Stillinger-Weber (force field) predicts that a freestanding sheet of Mo₂SSe₃ (+2% in-plane uniaxial strain perpendicular to the shortest lattice vector, other dimensions fixed) has an E_strain of 3.953 meV per atom and a uniaxial membrane stress (negative in compression) of 2.027 N/m.

DFT-PBEsol predicts that Si₆O in P-31c has an electronic density of states near the Fermi level (within about 0.4 eV) of 0.382 states/eV per atom.